First-principles data

Calculations on holes in ZnInAlSe4 (I-4) with r2SCAN + SOC yield a Seebeck coefficient S at T = 300 K and doping concentration 1e+18 cm⁻³ of 493 μV/K, a Seebeck coefficient S at T = 300 K and doping concentration 1e+19 cm⁻³ of 307 μV/K, a Seebeck coefficient S at T = 300 K and doping concentration 1e+20 cm⁻³ of 166 μV/K and a Seebeck coefficient S at T = 300 K and doping concentration 1e+21 cm⁻³ of 72 μV/K. Calculations on holes in SrCa2SbN (P4/mmm) with r2SCAN + SOC (remark: The undoped crystal's own electrons and holes change the coefficient by 10 μV/K or more up to 10¹⁸ per cm³ at 600 K and up to 10¹⁹ at 900 K, and the second set's often at heavier doping and lower temperature too. Those values hang on the gap, and on giving electrons and holes the same relaxation time. r2SCAN usually makes a gap too narrow. HSE06 gives these bands a gap of 0.87 eV) yield a largest ratio of power factor to scattering time at 300 K of 3.5 ×10¹⁰ W/(m K² s), a largest ratio of power factor to scattering time at 600 K of 13 ×10¹⁰ W/(m K² s) and a largest ratio of power factor to scattering time at 900 K of 28 ×10¹⁰ W/(m K² s). Calculations on WLu6O12 (R-3, No. 148) with r²SCAN yield a calculated min. direct gap (incl. SOC) of 2.91 eV. With PBEsol + SOC, we obtain for Pt4Si (P4/nmm, No. 129) a bulk resistivity at room temperature of 12.0 μΩ·cm.